Calculated properties

Formula	Case	Theory	Remark	log10 of the ZPE-corrected reverse rate constant in s⁻¹ at 125 °C	log10 of the ZPE-corrected reverse rate constant in s⁻¹ at 400 °C
germanium dangling bond with two Si back-bonds and one Ge back-bond near the SiO2/Si0.5Ge0.5(001) interface, Si0.5Ge0.5 relaxed	0.9 Å into the Si0.5Ge0.5 from interface 1, total charge 0, reaction: Ge-H → bare Ge + H in a nearby bond	HISS + transition-state theory with a kT/h prefactor	one path at one site in one model; the products have a lower arrangement; the same calculation in HSE06 missed its lab check	8.5	10.5